Computed values

InGaZnO4 in the amorphous state, Zn atom (bonded to 4 O; 3.82 Å from the defect) at an O vacancy (charge 0; the missing O was bonded to 1 In and 2 Zn; nearest metals Zn at 1.9 Å, In at 1.9 Å, Zn at 2.3 Å, Ga at 2.8 Å and Ga at 3.0 Å)
functional: LAK on r2SCAN geometries
remark: such values missed their lab check; a learned potential made the glass
⁶⁷Zn C_Q: 22.0 MHz